First-principles data

[HSE12s] Nb3WCN3 (P3m1), (11-20) surface, 5.9 Å film: electron work function = 4.25 eV